[r2SCAN] intermetallic SrPdSn3 (I4mm): density of states within about 0.2 eV of the Fermi level = 0.326 states/eV per atom, shear modulus (Hill average) = 18.36 GPa, Young's modulus (Hill average) = 50.26 GPa, elastic constant C11 = 77.99 GPa, elastic constant C12 = 58.14 GPa, elastic constant C13 = 53.22 GPa
[EV93] Y2Mn3FeSi4 (yttrium manganese iron silicide) (P-4m2): density of states within about 0.2 eV of the Fermi level = 0.513 states/eV per atom, spin polarisation near the Fermi level = -20.76 %, largest spin moment on one atom = 2.153 μB
[PBEsol+SOC] UFe2Ge2 (uranium iron germanide) (I4/mmm) (remark: doubtful): density of states within about 0.2 eV of the Fermi level = 1.273 states/eV per atom, largest spin moment on one atom = 0.017 μB
[PBEsol+SOC] HfTiVTe6 (P3m1): density of states within about 0.2 eV of the Fermi level = 0.589 states/eV per atom, largest spin moment on one atom = 1.412 μB, largest orbital moment on one atom, in size = 0.030 μB
[HSE12] cubic Laves phase ZrCo2, +1% biaxial strain in the (001) plane: density of states within about 0.2 eV of the Fermi level = 0.591 states/eV per atom, energy relative to the unstrained cell = 1.761 meV/atom, mean in-plane stress, positive in tension = 2.088 GPa
[TASK] Hg2SnS2Te (P3m1): density of states within about 0.2 eV of the Fermi level = 0.238 states/eV per atom
[r2SCAN] intermetallic Au7Li (I4/mmm): density of states within about 0.2 eV of the Fermi level = 0.257 states/eV per atom
[PBEsol] LaSr3Pd (I4mm): density of states within about 0.2 eV of the Fermi level = 1.085 states/eV per atom, shear modulus (Hill average) = 10.80 GPa, Young's modulus (Hill average) = 27.00 GPa, elastic constant C11 = 39.04 GPa, elastic constant C12 = 12.44 GPa, elastic constant C13 = 10.00 GPa
[PBEsol] Cu8Ru (I4/mmm): density of states within about 0.2 eV of the Fermi level = 0.684 states/eV per atom, shear modulus (Hill average) = 54.41 GPa, Young's modulus (Hill average) = 148.5 GPa, elastic constant C11 = 285.8 GPa, elastic constant C12 = 96.96 GPa, elastic constant C13 = 165.6 GPa
[vdW-DF2] intermetallic Co2Ni2Cu3 (Imm2), at 8 GPa: density of states within about 0.2 eV of the Fermi level = 1.030 states/eV per atom, spin polarisation near the Fermi level = -67.13 %, largest spin moment on one atom = 1.491 μB
[WC] In2Al2NAs3 (Amm2), +6.75% shear strain between [100] and [001] (remark: doubtful: the average over energy may be far from the value at the Fermi level itself, and can even change the other way): density of states within about 0.2 eV of the Fermi level = 0.140 states/eV per atom
[MS-B86bl] MoZrSe3Te (Pm): density of states within about 0.2 eV of the Fermi level = 0.626 states/eV per atom
[HSE06] Ba3BiAs4 (barium bismuth arsenide) (Immm), +2.25% uniaxial strain along [001], other dimensions held (remark: doubtful): density of states within about 0.2 eV of the Fermi level = 0.207 states/eV per atom
[r2SCAN-L] V3B4 (Immm), at 4 GPa: density of states within about 0.2 eV of the Fermi level = 0.409 states/eV per atom
[LDA] intermetallic Hf3VFe4 (P4/mmm): density of states within about 0.2 eV of the Fermi level = 0.873 states/eV per atom, spin polarisation near the Fermi level = 22.01 %, largest spin moment on one atom = 0.350 μB, magnetocrystalline anisotropy (positive for an easy axis) = 0.004 meV/atom, magnetocrystalline anisotropy per volume (positive for an easy axis) = 0.043 MJ/m³, orbital moment of the most magnetic element = 0.004 μB
[PBEsol+SOC] intermetallic Fe3Cd (Pm-3n): density of states within about 0.2 eV of the Fermi level = 1.094 states/eV per atom, largest spin moment on one atom = 2.554 μB, largest orbital moment on one atom, in size = 0.064 μB